Calculated properties

According to r²SCAN, tetragonal Ir3 Mg1 Si4 Y2 in #115 has a density of states at the Fermi level of 0.41 per eV per atom.
At the r²SCAN+U level, Mg2NbVO6 in R3 shows an enthalpy of formation of -2.92 eV/atom.
At the r²SCAN level, tetragonal Ga6 La1 Zn1 in #123 shows a number of electrons in occupied 5d states per La atom of 2.1, an occupied La 5d band centre relative to E_F of -3.01 eV, a number of electrons in occupied 4f states per La atom of 0.2, an occupied La 4f band centre relative to E_F of -1.38 eV, a number of electrons in occupied 3d states per Zn atom of 9.9 and an occupied Zn 3d band centre relative to E_F of -8.14 eV.
According to r²SCAN, cubic In1 Ni2 Zn1 in #225 has an optical reflectivity R at 450 nm of 24 %, an optical reflectivity R at 550 nm of 44 %, an optical reflectivity R at 633 nm of 55 % and an optical reflectivity R at 650 nm of 55 %.
At the r²SCAN level, tetragonal Al5 Cr1 Ir1 in #123 shows a wavelength of the reflectance dip of 420 nm and a reflectivity at the dip wavelength of 44 %.
At the HSE06 level, K2LiMnBr5 in Cmc21 shows a computed minimum vertical gap between the valence and conduction bands of 4.97 eV.
According to r²SCAN, ZrNb2Al2 in P4/mbm has an ε_2^inter(3 eV) of 15 and an ε_2^inter(5 eV) of 9.9.
At the r²SCAN+U level, monoclinic O4 Ta1 V1 in #12 shows a Bader partial charge averaged over Ta sites of 2.99 e, a Bader partial charge averaged over V sites of 2.01 e and a Bader partial charge averaged over O sites of -1.25 e.
At the r²SCAN level, tetragonal Ir1 O6 Y2 in #136 shows a CBM effective mass of 2.70 m0.
According to r²SCAN, orthorhombic Hf1 Ir1 Ni1 Rh1 in #47 has a N(E_F) with SOC of 0.75 per eV per atom and a cohesive energy E_c including the spin-orbit interaction of 6.26 eV/atom.
At the r²SCAN level, tetragonal Al8 Cu4 Eu1 in #139 shows a shear modulus of 74.9 GPa, an elastic modulus of 182 GPa, a Poisson's ratio σ of 0.22, a ρ of 5.23 g/cm3, a bulk modulus B of 107 GPa and a universal elastic anisotropy index of 0.01.
According to r²SCAN, ThFe5P3 in Pnma has a net magnetization of 1.12 T and a spin polarization P at the Fermi energy of -36 %.
At the r²SCAN+rVV10 shifted to the HSE06 gap level, Ba5As2O2 in Fmmm shows an index of refraction along a at a wavelength of 589 nm of 3.01, an index of refraction along b at a wavelength of 589 nm of 2.98 and a refractive index for 589 nm light polarised parallel to the c-axis of 2.66.
At the r²SCAN level, tetragonal Ag4 La5 Zn1 in #123 shows a shear modulus of 19.8 GPa, an elastic modulus of 53.0 GPa, a Poisson's ratio σ of 0.34, a ρ of 7.19 g/cm3, a bulk modulus B of 53.6 GPa and a universal elastic anisotropy index of 0.40.
According to r²SCAN, orthorhombic Ge1 Ru3 Ti2 in #65 has a magnitude of C_Q(Ge) of 27.0 MHz and a max. NQR freq. (Ge) of 4.49 MHz.
At the r²SCAN level, monoclinic Ca3 Pd1 Sr1 in #6 shows a mean Bader atomic volume of strontium of 28.2 Å^3, a mean Bader atomic volume of calcium of 31.9 Å^3 and a mean Bader atomic volume of palladium of 54.2 Å^3.